Calculated properties

DFT (PBEsol) run on Hf7AlC2N2 (space group Pmm2, orthorhombic), -1.5% (001) biaxial strain finished: average DOS within approximately ±0.4 eV of the Fermi level = 0.474 states/eV per atom, ΔE vs. the undeformed cell = 9.387 meV per atom, mean in-plane normal stress in the tension-positive convention = -6.814 GPa
DFT (r2SCAN) run on tantalum vanadium boride (TaV3B4) (space group P-1, triclinic) finished: average DOS within approximately ±0.4 eV of the Fermi level = 0.295 states/eV per atom, energy relative to the ordered Cm structure = 1.807 meV per atom
hybrid DFT (HSE06) run on Mg4Sc6HfZr intermetallic (space group I4/mmm, tetragonal), +1% (001) biaxial strain finished: average DOS within approximately ±0.4 eV of the Fermi level = 0.724 states/eV per atom, ΔE vs. the undeformed cell = 0.681 meV per atom, mean in-plane normal stress in the tension-positive convention = 0.591 GPa
OFR2 run on TaWS2Te2 (space group P3m1) (remark: doubtful: the average over energy may be far from the value at the Fermi level itself, and can even change the other way) finished: average DOS within approximately ±0.4 eV of the Fermi level = 0.488 states/eV per atom